Simulation summary

MgTeO4 [P21/c, No. 14] was studied in HSE06, where its theoretical minimum direct energy gap equals 3.44 eV, its density equals 5.38 g/cm³ and its E_compound − E_competing phases equals -51 meV/atom.